First-principles data

At the DFT (PBEsol) level, a (001) film of LaPd4Sn6 (about 10 Å thick (on the ordered crystal's own axes), with Ge for the outermost Sn) shows an average nearest-neighbor distance of 2.633 Å, a distance between the outermost atomic planes of 8.623 Å and a nearest-neighbor distance between a substituted site and the rest of the film of 2.560 Å.

According to DFT (PBEsol), a (001) film of MgScNi (about 8 Å thick (on the ordered crystal's own axes), with In for the outermost Mg) has an average nearest-neighbor distance of 2.543 Å, a distance between the outermost atomic planes of 5.690 Å and a nearest-neighbor distance between a substituted site and the rest of the film of 2.669 Å.

At the DFT (r2SCAN) level, the (10-10) surface of YRh2Sn (space group P63/mmc) (11.5 Å film) shows an average nearest-neighbor distance of 2.671 Å, a height difference between the highest and lowest nuclei in the film of 10.01 Å and a smallest interatomic separation of 2.594 Å.

According to DFT (r2SCAN), the (010) surface of Sc6IrCo5 (space group Cmmm) (6.6 Å film) has an average nearest-neighbor distance of 2.680 Å, a height difference between the highest and lowest nuclei in the film of 4.471 Å and a smallest interatomic separation of 2.620 Å.

According to DFT (PBEsol), the (0001) surface plane of hexagonal PuCl$_{3}$ (space group P6$_{3}$/m) (8.3 Å film) has an average nearest-neighbor distance of 2.700 Å, a height difference between the highest and lowest nuclei in the film of 9.623 Å and a smallest interatomic separation of 2.700 Å.

At the DFT (r2SCAN) level, the (100) surface plane of tetragonal LaYO$_{2}$Te (space group I4mm) (8.0 Å film) shows an average nearest-neighbor distance of 2.398 Å, a height difference between the highest and lowest nuclei in the film of 8.292 Å and a smallest interatomic separation of 2.143 Å.

According to DFT (PBEsol), the (001) surface plane of triclinic Ag$_{7}$Al$_{3}$ (space group P-1) (14.0 Å film) has an average nearest-neighbor distance of 2.726 Å, a height difference between the highest and lowest nuclei in the film of 12.53 Å and a smallest interatomic separation of 2.684 Å.

According to DFT (r2SCAN), the (10-10) surface plane of hexagonal Nb (space group P6$_{3}$/mmc) (9.4 Å film) has an average nearest-neighbor distance of 2.722 Å, a height difference between the highest and lowest nuclei in the film of 8.012 Å and a smallest interatomic separation of 2.430 Å.

At the DFT (r2SCAN) level, the (010) surface plane of orthorhombic Mo$_{6}$Ag (space group Fmmm) (8.8 Å film) shows an average nearest-neighbor distance of 2.639 Å, a height difference between the highest and lowest nuclei in the film of 6.899 Å and a smallest interatomic separation of 2.511 Å.

At the DFT (r2SCAN) level, the (11-20) surface of Mg3TiRh4 (space group R-3m) (6.5 Å film) shows an average nearest-neighbor distance of 2.569 Å, a height difference between the highest and lowest nuclei in the film of 4.745 Å and a smallest interatomic separation of 2.487 Å.

According to DFT (PBEsol), the (001) surface of Co6Cu (space group C2/m) (22.0 Å film) has an average nearest-neighbor distance of 2.407 Å, a height difference between the highest and lowest nuclei in the film of 20.69 Å and a smallest interatomic separation of 2.341 Å.

According to DFT (r2SCAN), the (010) surface plane of monoclinic Mo$_{2}$P$_{3}$As (space group Cm) (6.3 Å film) has an average nearest-neighbor distance of 2.308 Å, a height difference between the highest and lowest nuclei in the film of 5.181 Å and a smallest interatomic separation of 2.199 Å.